DFT results

Task: estimate the r²SCAN+rVV10 result for the reaction Si-O + HCl → Si-Cl + H-O of one molecule with one Si-O bond in a-SiO2 (1 OH per 6 Si, Si36O75H6 supercell) (at one 1.61 Å bond picked for a low product, with the attacked Si bonded to 4 O, and the leaving O to 2 Si at an angle of 141° to the bond, at the transition state) (remark: the glass is a bond-switching model).
Answer: Bader charge on the attacked Si atom 3.22 e, QTAIM charge of the leaving O atom -1.56 e, partial charge (Bader) on the molecule's Cl -0.69 e and Bader charge on the transferred H atom 0.65 e

Q: What does r²SCAN+rVV10 give for the reaction Si-CH3 + HBr → Si-Br + CH4 of one molecule with one Si-CH3 bond in hydrogenated amorphous SiCN with 39 atomic percent hydrogen (simulated as Si36N22C28H54) (at one 1.87 Å bond picked for a low transition state, with the attacked Si bonded to 1 N and 3 C, and the leaving C to 3 H and 1 Si at angles of 111°, 111° and 112° to the bond, with the molecule beside it, before it reacts) (remark: the glass is a bond-switching model)?
A: The Bader charge on the attacked Si atom is 2.87 e, the QTAIM charge of the leaving C atom is -0.65 e, the partial charge (Bader) on the molecule's Br is -0.12 e and the Bader charge on the transferred H atom is 0.13 e.

Q: What does r²SCAN+rVV10 give for the reaction Si-O + HF → Si-F + H-O of one molecule with one Si-O bond in densified glassy SiO2 (at one 1.62 Å bond picked as typical, with the attacked Si bonded to 4 O, and the leaving O to 2 Si at an angle of 139° to the bond, before the molecule comes) (remark: the glass is a bond-switching model)?
A: The Bader charge on the attacked Si atom is 3.27 e and the QTAIM charge of the leaving O atom is -1.64 e.

Q: What does r²SCAN+rVV10 give for the reaction Si-O + H2O → Si-OH + H-O of one molecule with one Si-O bond in amorphous SiOCN (hydrogen content 11 at.%, cell composition Si40O40N18C10H14) (at one 1.67 Å bond picked for a low product, with the attacked Si bonded to 3 O and 1 C, and the leaving O to 2 Si at an angle of 172° to the bond, in the product) (remark: the glass is a bond-switching model)?
A: The Bader charge on the attacked Si atom is 3.10 e, the QTAIM charge of the leaving O atom is -1.49 e, the partial charge (Bader) on the molecule's O is -1.49 e and the Bader charge on the transferred H atom is 0.68 e.

Task: estimate the r²SCAN+rVV10 result for the reaction Si-O + HCl → Si-Cl + H-O of one molecule with one Si-O bond in Si2N2O in the amorphous state (at one 1.63 Å bond picked for a low transition state and for a low product, with the attacked Si bonded to 3 O and 1 N, and the leaving O to 2 Si at an angle of 120° to the bond, before the molecule comes) (remark: a learned potential made the glass).
Answer: Bader charge on the attacked Si atom 3.19 e and QTAIM charge of the leaving O atom -1.62 e

Task: estimate the r²SCAN+rVV10 result for the reaction Si-O + HF → Si-F + H-O of one molecule with one Si-O bond in organosilicate glass (SiCOH) with CH3/Si = 1 (Si22C22O33H66 model) (at one 1.62 Å bond picked as typical, with the attacked Si bonded to 3 O and 1 C, and the leaving O to 2 Si at an angle of 150° to the bond, at the transition state) (remark: the glass is a bond-switching model).
Answer: Bader charge on the attacked Si atom 3.15 e, QTAIM charge of the leaving O atom -1.56 e, partial charge (Bader) on the molecule's F -0.83 e and Bader charge on the transferred H atom 0.69 e

Q: What does r²SCAN+rVV10 give for the reaction Si-O + H2 → Si-H + H-O of one molecule with one Si-O bond in BPSG dielectric containing three boron and two phosphorus atoms per 14 silicon atoms (represented by Si28B6P4O75) (at one 1.62 Å bond picked as typical, with the attacked Si bonded to 4 O, and the leaving O to 2 Si at an angle of 136° to the bond, in the product) (remark: the glass is a bond-switching model)?
A: The Bader charge on the attacked Si atom is 3.11 e, the QTAIM charge of the leaving O atom is -1.46 e, the Bader charge q of the attacking H from the incoming molecule is -0.65 e and the Bader charge on the transferred H atom is 0.66 e.

Q: What does r²SCAN+rVV10 give for the reaction Si-C + H2 → Si-H + H-C of one molecule with one Si-C bond in amorphous SiBCN (hydrogen content 8 at.%, cell composition Si28B24N54C8H10) (at one 1.82 Å bond picked for a low transition state, with the attacked Si bonded to 3 N and 1 C, and the leaving C to 1 B and 2 Si at angles of 106° and 133° to the bond, in the product) (remark: the glass is a bond-switching model; other bonds change too; the attacked bond doesn't fully break)?
A: The Bader charge on the attacked Si atom is 2.98 e, the QTAIM charge of the leaving C atom is -2.04 e, the Bader charge q of the attacking H from the incoming molecule is -0.70 e and the Bader charge on the transferred H atom is 0.06 e.

Q: What does r²SCAN+rVV10 give for the reaction Si-H + H2O → Si-OH + H2 of one molecule with one Si-H bond in hydrogenated amorphous SiCN with 21 atomic percent hydrogen (simulated as Si46N32C26H28) (at one 1.49 Å bond picked for a low transition state, with the attacked Si bonded to 1 H, 1 N and 2 C, and the leaving H to 1 Si, in the product) (remark: the glass is a bond-switching model)?
A: The Bader charge on the attacked Si atom is 2.80 e and the partial charge (Bader) on the molecule's O is -1.44 e.

Task: estimate the r²SCAN+rVV10 result for the reaction Si-N + HF → Si-F + H-N of one molecule with one Si-N bond in hydrogenated amorphous silicon nitride (SiN:H) with 20% H (modelled as Si44N62H26) (at one 1.76 Å bond picked as typical, with the attacked Si bonded to 4 N, and the leaving N to 1 H and 2 Si at angles of 103° and 121° to the bond, before the molecule comes) (remark: the glass is a bond-switching model).
Answer: Bader charge on the attacked Si atom 3.08 e and QTAIM charge of the leaving N atom -1.95 e

Q: What does r²SCAN+rVV10 give for the reaction Si-O + NH3 → Si-NH2 + H-O of one molecule with one Si-O bond in porous OSG (SiCOH) with CH3/Si = 2/3 (Si27C18O45H54 cell) (at one 1.63 Å bond picked for a low product, with the attacked Si bonded to 3 O and 1 C, and the leaving O to 2 Si at an angle of 138° to the bond, before the molecule comes) (remark: the glass is a bond-switching model)?
A: The Bader charge on the attacked Si atom is 3.16 e and the QTAIM charge of the leaving O atom is -1.64 e.

Q: What does r²SCAN+rVV10 give for the reaction Si-O + H2O → Si-OH + H-O of one molecule with one Si-O bond in Zn2SiO4 in the amorphous state (at one 1.66 Å bond picked as typical, with the attacked Si bonded to 4 O, and the leaving O to 2 Si and 1 Zn at angles of 120° and 121° to the bond, with the molecule beside it, before it reacts) (remark: a learned potential made the glass; other bonds change too)?
A: The Bader charge on the attacked Si atom is 3.22 e, the QTAIM charge of the leaving O atom is -1.64 e, the partial charge (Bader) on the molecule's O is -1.32 e and the Bader charge on the transferred H atom is 0.66 e.